{"formula": "orthorhombic LaIn2Bi2", "sg": "Cmcm", "xc": "r2SCAN+rVV10", "plasma energy [eV]": 4.25, "rms electron group velocity at EF [×10⁵ m/s]": 7.13, "figure of merit ρ0λ [×10⁻¹⁶ Ω m²]": 21.6, "lowest Drude plasma frequency [eV]": 2.20, "ħω_p (max) [eV]": 5.30, "electrical resistivity times electron mean free path (ρ·λ) for transport along the best axis [×10⁻¹⁶ Ω m²]": 14.6}
{"formula": "tetragonal Hf2ZrPd2", "sg": "P4/mbm", "xc": "DFT-r2SCAN", "main component Vzz of the EFG tensor at Hf [×10²¹ V/m²]": 6.97, "asymmetry parameter of the electric field gradient at Hf": 0.82, "Hf NQCC (absolute value) [MHz]": 568, "maximum hafnium nuclear quadrupole resonance (NQR) frequency [MHz]": 113, "main component Vzz of the EFG tensor at Zr [×10²¹ V/m²]": 6.92, "asymmetry parameter of the electric field gradient at Zr": 0.00}
{"formula": "Ca4AgGa3", "sg": "Pmm2", "xc": "DFT-r2SCAN", "volume-normalized absorption cross section of a small nanosphere in water (400–700 nm) [μm²/μm³]": 32, "volume-normalized absorption cross section of a small nanosphere in water (700–1350 nm) [μm²/μm³]": 5.8}
{"formula": "tetragonal Cs2TeI4Cl2", "sg": "I4/mmm", "xc": "r2SCAN+rVV10", "ab-plane effective electron mass [m0]": 0.30, "c-axis electron effective mass [m0]": 0.98}
{"formula": "triclinic KMnPO4 (potassium manganese phosphate)", "sg": "P-1", "experiment": "KMnPO4 (phase not stated): density 3.2 g/cm³ (single crystal, 293 K)", "xc": "r2SCAN+U", "formation energy relative to the convex hull [meV/atom]": 0.0, "density [g/cm³]": 2.99}
{"formula": "MgAl2", "sg": "I41/amd", "xc": "DFT-r2SCAN", "reflectance dip wavelength [nm]": 740, "reflectance R(λ_dip) [%]": 82}
{"formula": "Na4Ti5O12", "sg": "C2/m", "xc": "DFT-r2SCAN", "dNN(Ti–O) [Å]": 1.72, "dNN(Na–O) [Å]": 2.29}
{"formula": "Tl2SeBr4Cl2", "sg": "I4/mmm", "xc": "r2SCAN+rVV10", "energy separation between the two highest valence bands [eV]": 0.00}
{"formula": "tetragonal YTi2Rh3", "sg": "P4/mmm", "xc": "DFT-r2SCAN", "density of states at the Fermi energy [per eV per atom]": 0.62}
{"formula": "orthorhombic Er5Ni2Te2", "sg": "Cmcm", "xc": "DFT-r2SCAN", "plasma energy [eV]": 1.67, "rms electron group velocity at EF [×10⁵ m/s]": 1.85, "figure of merit ρ0λ [×10⁻¹⁶ Ω m²]": 36.4, "lowest Drude plasma frequency [eV]": 1.37, "ħω_p (max) [eV]": 2.03, "electrical resistivity times electron mean free path (ρ·λ) for transport along the best axis [×10⁻¹⁶ Ω m²]": 26.0}
{"formula": "pyrite-type silicon diphosphide", "sg": "Pa-3", "xc": "DFT-r2SCAN", "imaginary part of the interband dielectric function at 0.5 eV": 0.79, "imaginary part of the interband dielectric function at 0.75 eV": 0.25, "imaginary part of the interband dielectric function at 1 eV": 0.40, "imaginary part of the interband dielectric function at 1.25 eV": 0.22, "imaginary part of the interband dielectric function at 1.5 eV": 0.38, "imaginary part of the interband dielectric function at 2 eV": 11}
{"formula": "rhombohedral Rb4MgAs2", "sg": "R-3m", "xc": "r2SCAN + spin-orbit coupling", "electronic band gap at the r2SCAN+SOC level [eV]": 0.66}
{"formula": "tetragonal TiRhPtIn", "sg": "I-4m2", "xc": "DFT-r2SCAN", "mean Bader atomic volume of titanium [Å^3]": 9.7, "mean Bader atomic volume of rhodium [Å^3]": 18.0, "mean Bader atomic volume of platinum [Å^3]": 20.8, "mean Bader atomic volume of indium [Å^3]": 14.9}
{"formula": "orthorhombic Sc3PdO", "sg": "Cmcm", "xc": "DFT-r2SCAN", "real part of the dielectric function at 633 nm": -6.3, "ε2 at 633 nm": 14}
{"formula": "orthorhombic PHF2", "sg": "P212121", "xc": "r2SCAN+rVV10 shifted to the HSE06 gap", "photon energy at which the direct absorption coefficient reaches 1 μm⁻¹ [eV]": 4.34, "calculated optical absorption onset relative to Eg [eV]": 0.03, "photon energy at which the direct absorption coefficient reaches 10 μm⁻¹ [eV]": 4.35, "α at 589 nm (direct transitions only) [per μm]": 0.00, "ideal solar cell efficiency for a 0.5 μm thick absorber with direct absorption only [%]": 0.0}
{"formula": "hexagonal Ta2Fe3Si", "sg": "P63/mmc", "xc": "DFT-r2SCAN", "calculated VBM–CBM gap [eV]": 0.0}